DFT results

## free-standing (011) slab of monoclinic (P21/c) Hf₀.₅Zr₀.₅O₂ with 8 cation layers, alternating Hf and Zr planes, 3 HCl adsorbed per 38 Å² cell on each surface
r²SCAN+rVV10 results
remark: not checked against measurements; some molecules are loosely bound and turn easily; sensitive to the arrangement of H
mean bond length of Cl bound to 1 cation (at the face with the lower vacuum level): 2.51 Å
mean Bader charge of Cl bound to 1 cation (at the face with the lower vacuum level): -0.67 e
average M–Cl_2c bond length at the lower-vacuum-level surface: 2.53 Å
average QTAIM atomic charge of Cl coordinated to 2 cations at the surface with the lower vacuum level: -0.66 e
average M–O_3c bond length at the lower-vacuum-level surface: 2.09 Å
average QTAIM atomic charge of O coordinated to 3 cations at the surface with the lower vacuum level: -1.29 e